Computed values

According to r2SCAN meta-GGA, the (Va_N + Fe_Ga) complex in α-GaN (spin state with total moment 5 μB for defect charge +1 and 4 μB for defect charge 0) (remark: such energies were too low in their lab check) has a vertical emission energy if radiative (electron capture at charge +1) of 0.68 eV, a vertical photoionization energy (electron release from charge 0) of 1.73 eV, a vertical emission energy if radiative (hole capture at charge 0) of 0.63 eV and a vertical photoionization energy (hole release from charge +1) of 1.68 eV.
At the RPBE//rev-vdW-DF2 level, *Hf(NH3)Cl4 → *Hf(NH3)Cl3 + *Cl on the Hf/N-terminated HfN(100) facet (remark: this method puts whole depositions too far uphill) shows a reaction energy (each species adsorbed separately) of 0.49 eV.
At the RPBE//rev-vdW-DF2 level, the decomposition of HCOOH* into CHOH* and O* over Ru(0001) with MeCp preadsorbed at 1.9 × 10¹⁴ cm⁻² (supercell area of 1.59 nm²) (remark: not checked against measurements; an adsorbed state may be short-lived) shows a reaction energy (each species adsorbed separately) of -0.16 eV.
At the HISS level, an Al vacancy near the interface of Si3N4 on the polar faces of Al0.25Ga0.75N (IF 1, metal-face (0001) Al0.25Ga0.75N against Si3N4, depth 5.8 Å in Al0.25Ga0.75N, NN: 4 N) (remark: one site in one model; the same calculation in HSE06 missed its lab check) shows a transition level above valence band of Al0.25Ga0.75N (0/-1) of 1.85 eV and a transition level above valence band of Al0.25Ga0.75N (-1/-2) of 2.15 eV.
At the PBE0-D3(BJ)//ωB97X-D3(BJ) level, the gas-phase oxidative addition of HI to CoCl2 to form CoHCl2I (remark: the same calculation in ωB97M-V missed its lab check on transition metals' reaction enthalpies; spin-contaminated; a species has a lower, rearranged form) shows a reaction enthalpy at 298 K of 132.1 kJ/mol.
According to rev-vdW-DF2 on r²SCAN+rVV10 geometries, the reaction Nb-O + H2 → Nb-H + H-O of one molecule with one Nb-O bond in Nb2O5 glass (for one representative 1.89 Å Nb–O bond, attacked Nb coordinated by 7 O, leaving O by 2 Nb, Nb–O–Nb angle 139°) (remark: barely checked against measurements; a learned potential made the glass; other bonds change too; probably about 0.2 eV too low, to judge by coupled cluster on molecules; the search is unsure in glasses with a metal; reducing the cations instead may be far more favourable; the attacked bond doesn't fully break) has a transition-state energy (relative to the free gas and the empty glass) of 2.00 eV and an activation barrier (from the molecule's lowest state beside the bond) of 1.92 eV.
According to PBEsol ΔSCF on r²SCAN+rVV10 geometries, a C atom (in C3H7O; bonded to H, O and 2 C) of the adsorbed product of the step Ti(OiPr)4 → Ti(OiPr)3* + OiPr* on bare (-111) surface of monoclinic HfO2 (θ = 0.76 nm⁻²) (remark: not checked against measurements; the product may have lower forms) has a core-level C 1s binding-energy shift (relative to C bonded to H, O and 2 C in gaseous Ti(OiPr)4) of -0.53 eV.
According to r²SCAN on r²SCAN+rVV10 geometries, the reaction Si-O + CH3OH → Si-OCH3 + H-O of one molecule with one Si-O bond in Si2N2O glass (minimum from a search over such bonds) (remark: the same calculation in r2SCAN+rVV10 missed its lab check on reaction energies; a learned potential made the glass; the attacked bond doesn't fully break) has a reaction energy (from the free gas and the empty glass, negative if favourable) of -0.18 eV.
According to ωB97M-V//ωB97X-D3(BJ), gaseous VH(NHMe)3⁻ (triplet, anion of: hydridotris(methylamido)vanadium) (remark: the singlet is spin-contaminated, so the true gap is probably about twice this) has an electronic energy of the singlet relative to the triplet of 0.50 eV.
According to r2SCAN meta-GGA, an In atom (bonded to 5 O; to 6 O without the defect; 3.76 Å from the defect) at an O vacancy (charge +2; the missing O was bonded to 2 In and 1 Zn; nearest metals Zn at 2.1 Å, In at 2.5 Å, In at 2.5 Å, Zn at 2.6 Å and In at 3.4 Å) in amorphous In-Zn oxide (In:Zn = 5:1) (remark: such values missed their lab check, which had only other elements; a learned potential made the glass) has a quadrupole coupling C_Q of ¹¹⁵In of 242 MHz and a field-gradient asymmetry η of 0.19.
At the RPBE on r²SCAN geometries level, solute La atoms in Ti [P6_3/mmc, hexagonal] (remark: the same calculation in r2SCAN missed its lab check on differences between solutes) shows an equilibrium activation energy of diffusion by vacancies, from its most stable site of 2.23 eV.
According to HSE06 hybrid DFT, N at the O site near the SiO2-on-Al0.25Ga0.75N polar-face interfaces (interface 1, a-SiO2 on the metal face of Al0.25Ga0.75N(0001), 1.1 Å into the SiO2, Al/Si coordination 1/1) (remark: one site in one model; this method missed its lab check; includes rebonding) has a vertical level above valence band of Al0.25Ga0.75N (charge +2 to +1) of 2.27 eV, a relaxation energy after the vertical transition (charge +2 to +1) of 1.64 eV and a mass-weighted displacement ΔQ between the charge states (+2/+1) of 5.3 amu^½ Å.